GeSiN2O (P2_1, no. 4), (100) slab, 4.8 Å film
functional: GGA-PBEsol
EA: 4.2 eV

orthorhombic MgSiN2 (Pna21), (100) surface, 5.3 Å film
functional: GGA-PBEsol
EA: 2.5 eV

GeCrTe3, two-dimensional crystal
functional: GGA-PBEsol
EA: 4.7 eV

zabuyelite (Li2CO3), (001) slab, 5.8 Å film
functional: GGA-PBE
EA: 1.0 eV

Al2In2S5O (C2, no. 5), (100) slab, 18.1 Å film
functional: GGA-PBE
EA: 4.9 eV

BN (P-6m2, no. 187), two-dimensional crystal, 5 layers
functional: LDA
EA: 1.8 eV
experiment: BN (cubic, F-43m): electron affinity = -0.3 eV

Mg2SSe (P3m1, no. 156), (11-20) slab, 6.2 Å film
functional: HSE06@PBE
EA: 2.9 eV

baddeleyite (ZrO2), (001) slab, 5.2 Å film
functional: GGA-PBE
EA: 2.9 eV
experiment: ZrO2 (phase not stated): electron affinity = 2.07 eV

Zr2HfSe6 (R-3, no. 148), two-dimensional crystal, 3 layers
functional: LDA
EA: 5.4 eV

Mo2Se3S, two-dimensional crystal
functional: LDA
remark: doubtful
EA: 3.9 eV

InSc3YN5 (I4mm, no. 107), (110) slab, 9.2 Å film
functional: GGA-PBE
EA: 2.8 eV

zircon-type BNbO4, (110) slab, 6.6 Å film
functional: GGA-PBEsol
EA: 5.1 eV